r2SCAN run on H diffusion along the coincidence interface of Al(111) with Ti-terminated TiN(111), matched at 13:12 surface cells, rotated by 16.1°, TiN strained by -1.7% and -1.7% (remark: this method missed its lab check; an idealized interface) finished: E_m(H_i) along [-101] = 0.47 eV, E_m(H_i) along [1-21] = 0.47 eV